First-principles data

- tetragonal TlSr3 (#123): PET-OMat-S (machine-learned potential) ΔHf -0.23 eV/atom
- rhombohedral ordered MgS0.25Te0.75 (#160): rMS-RPBEl ΔHf -1.00 eV/atom
- rhombohedral GaYSc5N7 (#160): DFT-r2SCAN ΔHf -1.86 eV/atom
- monoclinic Ga3PAs2 (#15): DFT-PBEsol ΔHf -0.06 eV/atom
- monoclinic AlGaBSb3 (#9), P1 configuration, 71% heteroatomic pairs: r2SCAN+D3(BJ)-ATM+SOC (remark: doubtful: it includes the strain energy of another functional's geometry) ΔHf 0.04 eV/atom
- Ni6CoSi7 (P4/mmm): MACE-MPA-0 (machine-learned potential) ΔHf -0.30 eV/atom
- monoclinic Hf3WS4Se4 (#8), Cm configuration, 33% heteroatomic pairs: DFT-r2SCAN ΔHf -1.35 eV/atom
- rhombohedral Fe3Cd2Ge (#166): DFT-r2SCAN (remark: doubtful: it includes the strain energy of another functional's geometry) ΔHf 0.17 eV/atom
- CrOsCo4Al2 (R-3m): DFT-PBEsol ΔHf -0.14 eV/atom
- Sr2Mg2ZnAu3Ga4 (Cm): SevenNet-l3i5 (machine-learned potential) ΔHf -0.51 eV/atom
- trigonal Ir2CoTi3Si3 (#156): DFT-r2SCAN ΔHf -0.46 eV/atom
- rhombohedral Co3Ru2Si10 (#166): PET-OMat-S (machine-learned potential) ΔHf -0.37 eV/atom
- monoclinic IrSnSSe3 (#6): optB86b-vdW ΔHf -0.39 eV/atom
- rhombohedral ordered Mo0.5W0.5Pt3Ge4 (#146): mBEEF (remark: doubtful: it includes the strain energy of another functional's geometry) ΔHf -0.22 eV/atom
- orthorhombic Cu2CaO3 (#65): rev-vdW-DF2 (remark: doubtful: it includes the strain energy of another functional's geometry) ΔHf -1.53 eV/atom
- Ag7Sn (Fmmm): rMS-RPBEl ΔHf -0.03 eV/atom
- cubic AlCo4W (#216): DFT-HSE06 (remark: doubtful) ΔHf 0.07 eV/atom
- trigonal Co2SbO6 (#162): DFT (LDA) (remark: doubtful: it includes the strain energy of another functional's geometry) ΔHf -1.49 eV/atom
- rhombohedral YCaSe2 (#166): MS0 ΔHf -1.99 eV/atom
- rhombohedral AlIn6P3As4 (#160): DFT (LDA) (remark: doubtful: it includes the strain energy of another functional's geometry) ΔHf -0.10 eV/atom
- orthorhombic WV3Ge8 (#71): DFT-PBEsol ΔHf -0.20 eV/atom
- PtZr3S6Se2 (R-3m): DFT-HSE06 ΔHf -1.27 eV/atom
- C10H8Br2F2Sb2Pt (P-1): DFT (LDA) (remark: doubtful: it includes the strain energy of another functional's geometry) ΔHf -0.02 eV/atom
- CrCu3Te4 (P-43m): DFT-HSE06 (remark: doubtful: it includes the strain energy of another functional's geometry) ΔHf -0.13 eV/atom
- monoclinic TaBiBa2O6: DFT-r2SCAN (remark: doubtful: it includes the strain energy of another functional's geometry) ΔHf -2.81 eV/atom
- Ruddlesden-Popper MoSr2O4: DFT (LDA) (remark: doubtful: it includes the strain energy of another functional's geometry) ΔHf -3.01 eV/atom
- nevskite (BiSe): DFT (LDA) ΔHf -0.27 eV/atom; vs measured: formation enthalpy = -44 kJ/mol (298.15 K, solution calorimetry)
- trigonal AlTa2Hf3C2 (#156): DFT-r2SCAN ΔHf -0.58 eV/atom
- Eu3SnSeTe3 (R3m): DFT-PBEsol ΔHf -1.39 eV/atom
- tetragonal ZnBeGe2As4 (#121): DFT-PBEsol ΔHf -0.13 eV/atom
- Ca2Al2O5 (Immm): DFT-HSE06 ΔHf -2.83 eV/atom; vs measured: Ca2Al2O5 (phase not stated): formation enthalpy = -707 kcal/mol, or -3.41 eV/atom (298 K)
- trigonal Sc4Sb2GeP (#164): MACE-MPA-0 (machine-learned potential) ΔHf -0.98 eV/atom